Simulation summary

| formula | space group | system | functional | remark | result |
|---|---|---|---|---|---|
| yttrium scandium aluminum nitride (Y3Sc3Al2N8) | R3m, no. 160 | uniaxial [1-100] strain of -1.5% | DFT (PBEsol) | - | volume 11.5 Å³ per atom |
| Ti2Mo | C2/m | - | hybrid DFT (HSE06) | doubtful: it includes the strain energy of another functional's geometry | energy of formation -0.07 eV per atom |
| magnesium gallium hafnium oxide (MgGa2HfO6) | R3, no. 146 | - | SevenNet-0 (machine-learned potential) | - | elastic constant C44 57.67 GPa; Poisson's ratio (Hill average) 0.320; longitudinal speed of sound in a polycrystal 6.072 km/s; transverse speed of sound in a polycrystal 3.121 km/s; elastic Debye temperature 469.8 K |
| CdHgS2 | Pna21 | - | DD-r²SCANH+SOC | - | calculated band gap 1.52 eV |
| AlB3As4 | R3m, no. 160 | - | hybrid DFT (HSE06) | - | lattice constant a 3.511 Å; lattice constant c 35.27 Å; density 4.751 g/cm³; mean distance to the nearest neighbour 2.107 Å; shortest distance from As to its first shell of neighbours 2.069 Å; longest distance from As to its first shell of neighbours 2.305 Å |
| Co-Cu-In compound Co2Cu3In5 | P3m1, no. 156 | external pressure of 12 GPa | PBEsol+DMFT | - | largest lasting moment of a d shell in the paramagnet 0.599 μB; largest instantaneous moment of a d shell 1.517 μB; mass enhancement of the quasiparticles 1.937 |
| Sn7Ge6Si | R3m | - | N12 | - | density of states within about 0.4 eV of the Fermi level 0.089 states/eV per atom |
| GeAs2Te4 | R-3m, no. 166 | ordering with R-3m symmetry, 20% of pairs unlike | MACE-MPA-0 (machine-learned potential) | doubtful: it includes the strain energy of another functional's geometry | energy of formation -0.05 eV per atom |
| SrCa3Hf4Sb8 | R-3m | at 2 GPa | vdW-DF | - | density of states within about 0.4 eV of the Fermi level 0.232 states/eV per atom |
| zirconium vanadium indium carbide (Zr3VIn2C2) | P3m1, no. 156 | - | DFT (r2SCAN) | - | bulk modulus 129 GPa |
| Cd3MgS2Se2 | R3m, no. 160 | - | hybrid DFT (HSE06) | - | calculated band gap 0.95 eV |
| Co-Fe-Ni compound CoFe2Ni9 | P4/mmm, no. 123 | fixed CoPd2Ni9 cell | DFT (PBEsol) | - | calculated band gap 0.00 eV |
| C4H2N4S4 | C2/c, no. 15 | external pressure of 4.5 GPa | HSE06+D3 | doubtful: two programs disagree under rVV10 | mean electron mass 2.35 electron masses |
| barium osmium phosphide (Ba2OsP2) | I4/mmm, no. 139 | external pressure of 4 GPa | TM | - | net moment 0.05 μB per atom |
| Fe-Sn compound FeSn4 | P4/mcc, no. 124 | +1% isotropic strain within the (001) plane | DFT (PBEsol) | - | volume 22.2 Å³ per atom |
| Ti-Ni-Bi compound TiNi6Bi | P4/mmm, no. 123 | - | DFT (r2SCAN) | - | volume 12.5 Å³ per atom |